formula, space group, system, functional, remark, result
CoNiSi₄, R3̄m, "neutral Si-on-Co antisite defect, supercell size: 24 atoms, reference: pure elements", r²SCAN, -, defect formation enthalpy ΔH_f 3.91 eV
FePd, R3̄m, -, MACE-MPA-0 (machine-learned potential), -, lowest Γ-point phonon frequency excluding acoustic modes (imaginary reported as negative) 102.0 cm-1
ordered Ge₀.₅Sn₂.₅N₄, Pm, -, PET-OMAD-S (machine-learned potential), -, ΔE_f 0.16 eV/atom
TiMoN2, P-3m1, "(10-10) surface, 9.9 Å film", PBEsol, doubtful: it includes the strain energy of another functional's geometry, specific surface energy 2.24 J m-2
CoFe, Imma, "(001) surface, 4.0 Å film", r²SCAN, -, workfunction 4.76 eV
Mo₃InTe₃, P6₃/m, "(0001)-oriented surface, film 9.2 angstroms in thickness", r²SCAN, -, specific surface energy 0.82 J m-2
Ti₃Se₄, P6₃/m, "(0001)-oriented surface, film 7.1 angstroms in thickness", PBE, -, workfunction 4.61 eV
PdPtAs₄, P2₁/c, -, PET-OMAD-S (machine-learned potential), -, bulk modulus B 130 GPa
ZrTaC₂, P4/mmm, -, PBEsol, -, bulk modulus B 289 GPa
CoPdNi₄Si₁₂, Cmmm, -, LDA, doubtful: it includes the strain energy of another functional's geometry, mixing energy relative to CoNi₂Si₆ and PdNi₂Si₆ in the I4/mmm structure 6.989 meV atom⁻¹
Ta₄Nb₂O₁₅, Cm, -, PBEsol, -, volume 12.8 Å³/atom
LiF₂H, R3̄m, -, HSE06@PBE, -, calculated max. energy gap near E_F 10.27 eV; calculated E_LUMO − E_HOMO 10.27 eV